First-principles data

Calculations on C15 Ir2Y with DFT (r2SCAN) yield a calculated energy band gap of 0.0 eV. As measured, it has a band gap of 0 eV (a metal, no gap). With DFT (r2SCAN), we obtain for Zr2N (P-3m1, #164) an atomic volume of 16 Å³ per atom.